Simulation summary

Zn3S2Se (space group Cm) / r2SCAN+D3(BJ)-ATM / volume 20.3 Å³/atom
AlGaSb2 (space group R3m) / GGA-PBEsol / volume 29.0 Å³/atom
Na2Pb7 (space group P-3m1) / GGA-PBE / volume 34.8 Å³/atom
Sn2Si3Ge5 (space group Imm2) / GFN1-xTB (tight binding) / volume 24.7 Å³/atom
TaZrC2 (space group P4/mmm) / GGA-PBE / volume 12.0 Å³/atom
SnHfS2Se2 (space group P2/m) / PBE+D3(BJ) / volume 23.6 Å³/atom
Sn2CuAu (space group P-3m1) / PET-OMat-S (machine-learned potential) / volume 21.6 Å³/atom
In3NbN4 (space group Pm-3m) / PET-OMAD-S (machine-learned potential) / volume 12.2 Å³/atom